Simulation summary

GGA-PBE run on MoTaSe2Te2 (P-6m2), P at the Se position, with 25% phosphorus (remark: doubtful: the cells may differ in a second way, such as a distortion that only some of them made, so their differences needn't come from the stated change) finished: density of electronic states g(E) within roughly 0.4 eV on either side of the Fermi level = 0.507 states/eV per atom
PBEsol+D3(BJ) run on covellite copper(II) sulphide, As at the S position (4-fold site), with 16.7% arsenic finished: density of electronic states g(E) within roughly 0.4 eV on either side of the Fermi level = 0.335 states/eV per atom
LDA run on Au2Ga3Ba (P-3m1) finished: density of electronic states g(E) within roughly 0.4 eV on either side of the Fermi level = 0.407 states/eV per atom
LDA run on WC-type tantalum(IV) carbide (P-6m2) finished: density of electronic states g(E) within roughly 0.4 eV on either side of the Fermi level = 0.719 states/eV per atom
LAK run on Hf5Ge3 (P63/mcm), Al at the Ge position, with 16.7% aluminum finished: density of electronic states g(E) within roughly 0.4 eV on either side of the Fermi level = 0.468 states/eV per atom
PW91 run on TiHf3C2N2 (P4mm) finished: density of electronic states g(E) within roughly 0.4 eV on either side of the Fermi level = 0.241 states/eV per atom
GGA-PBE run on Ir2AgCu2Al5 (Cm) finished: density of electronic states g(E) within roughly 0.4 eV on either side of the Fermi level = 0.355 states/eV per atom
r²SCAN+rVV10 run on beta-AuTi3, Pt at the Au position, 1 in every 8 substituted finished: density of electronic states g(E) within roughly 0.4 eV on either side of the Fermi level = 1.032 states/eV per atom
r²SCAN run on Zr3CN (R3c), O substituting for C, 1 in 6 finished: density of electronic states g(E) within roughly 0.4 eV on either side of the Fermi level = 0.543 states/eV per atom
r²SCAN run on HfNb3C4 (R-3m), Ti substituting for Hf, 1 in 4 finished: density of electronic states g(E) within roughly 0.4 eV on either side of the Fermi level = 0.319 states/eV per atom
PBE+D3(BJ) run on AlNaTe2 (Amm2) finished: density of electronic states g(E) within roughly 0.4 eV on either side of the Fermi level = 0.353 states/eV per atom
GGA-PBEsol run on ordered Si1.5Ge0.5C (Cm) (remark: doubtful) finished: density of electronic states g(E) within roughly 0.4 eV on either side of the Fermi level = 0.160 states/eV per atom
PBE+D3(BJ) run on NbMoS2Se2 (P-6m2), neutral S vacancy, 24-atom cell (remark: doubtful) finished: density of electronic states g(E) within roughly 0.4 eV on either side of the Fermi level = 0.308 states/eV per atom
GGA-PBE run on Sn2Bi2Au3Pt (P3m1) finished: density of electronic states g(E) within roughly 0.4 eV on either side of the Fermi level = 0.421 states/eV per atom
GGA-PBEsol run on Ti4CN3 (Pmmm) finished: density of electronic states g(E) within roughly 0.4 eV on either side of the Fermi level = 0.367 states/eV per atom
GGA-PBEsol run on AlCu2Ag2 (I4mm) finished: density of electronic states g(E) within roughly 0.4 eV on either side of the Fermi level = 0.267 states/eV per atom
GGA-PBEsol run on elemental silicon-II, neutral C in an interstitial position, 32-atom host supercell finished: density of electronic states g(E) within roughly 0.4 eV on either side of the Fermi level = 0.366 states/eV per atom
GGA-PBEsol run on Au2Bi (Fd-3m), Ge substituting for Bi, 1 in 8 (remark: doubtful) finished: density of electronic states g(E) within roughly 0.4 eV on either side of the Fermi level = 0.236 states/eV per atom
r²SCAN+rVV10 run on MoNbSe3Te (P3m1), neutral Mo antisite on the Se site (site 2 of 3), (0001) biaxial strain ε = +0.8% (indexed on the ordered crystal's axes), 24 atoms per cell finished: density of electronic states g(E) within roughly 0.4 eV on either side of the Fermi level = 0.259 states/eV per atom
r²SCAN run on WNbTe3S, 2D sheet finished: density of electronic states g(E) within roughly 0.4 eV on either side of the Fermi level = 0.560 states/eV per atom, enthalpy of mixing from the two-dimensional end members W2Te3S and Nb2Te3S of the same structure type = 27.79 meV/atom
GGA-PBE run on Pd (Fm-3m), neutral N interstitial, 27-atom cell (remark: doubtful) finished: density of electronic states g(E) within roughly 0.4 eV on either side of the Fermi level = 1.401 states/eV per atom
vdW-DF-cx run on In4PAsSb2 (R3m), Si at the In position (next to 3 P and 1 Sb), -0.5% equibiaxial strain parallel to (0001), Si doping level 6.25% finished: density of electronic states g(E) within roughly 0.4 eV on either side of the Fermi level = 0.112 states/eV per atom
LDA run on Ti2NbN3 (P-1), neutral N vacancy (site 3 of 4), 24-atom cell finished: density of electronic states g(E) within roughly 0.4 eV on either side of the Fermi level = 0.428 states/eV per atom
GGA-PBE run on ordered Ta0.25Nb0.75C (Pm-3m) finished: density of electronic states g(E) within roughly 0.4 eV on either side of the Fermi level = 0.358 states/eV per atom, highest Γ-point phonon frequency of the simulation cell = 583.9 cm-1, mixing enthalpy with respect to Fm-3m TaC and Fm-3m NbC = -1.350 meV/atom
SCAN run on CdGeBi2 (P-4m2), Sn at the Bi position, with 25% tin finished: density of electronic states g(E) within roughly 0.4 eV on either side of the Fermi level = 0.408 states/eV per atom
GGA-PBE run on WGeSi (I4mm), Cr at the W position, 1 in every 9 substituted finished: density of electronic states g(E) within roughly 0.4 eV on either side of the Fermi level = 0.226 states/eV per atom
GGA-PBEsol run on Ir2Sr6LiNaO12 (R32) finished: density of electronic states g(E) within roughly 0.4 eV on either side of the Fermi level = 0.381 states/eV per atom, DOS spin polarization near E_F = -56.32 %, largest local magnetic moment (spin contribution) = 0.804 Bohr magnetons, mixing enthalpy with respect to R-3c LiSr3IrO6 and R-3c NaSr3IrO6 = 1.694 meV/atom
GGA-PBEsol run on RuIr3Si8 (Cmmm) finished: density of electronic states g(E) within roughly 0.4 eV on either side of the Fermi level = 0.442 states/eV per atom
GGA-PBE run on NbSSe, Br substituting for Se in a sheet, 25% Br finished: density of electronic states g(E) within roughly 0.4 eV on either side of the Fermi level = 0.527 states/eV per atom
rev-vdW-DF2 run on trivanadium tetrasulfide (P63/m) finished: density of electronic states g(E) within roughly 0.4 eV on either side of the Fermi level = 0.593 states/eV per atom
r²SCAN+D3(BJ) run on ZrTaS4 (P2/m), neutral Ta antisite on the Zr site, 24-atom host supercell finished: density of electronic states g(E) within roughly 0.4 eV on either side of the Fermi level = 0.384 states/eV per atom
r²SCAN run on Ta2HfC3 (Immm) finished: density of electronic states g(E) within roughly 0.4 eV on either side of the Fermi level = 0.263 states/eV per atom